Crystal & Symmetry & Case & Method & Remark & Result \\
\hline
Ga3SbS4 & I4/mmm & -4.5% biaxial strain in the (001) plane, other dimensions held & DFT-PBE & - & energy relative to the unstrained cell 47.07 meV/atom; mean in-plane stress, positive in tension -9.234 GPa \\
MgZnGeO$_{4}$ & Imma, #74 & [100] axis strained uniaxially by +1% & DFT-PBEsol & - & energy relative to the unstrained cell 0.699 meV/atom; uniaxial stress, positive in tension 2.240 GPa \\
C (carbon) & - & two-dimensional structure, under an in-plane biaxial strain of -1% & DFT-PBE & doubtful: it includes the strain energy of another functional's geometry & energy relative to the unstrained cell 13.06 meV/atom \\
WTiO$_{4}$ & Cmmm, #65 & +2% (010) biaxial strain, out-of-plane dimension fixed & DFT-PBE & doubtful & energy relative to the unstrained cell 16.71 meV/atom \\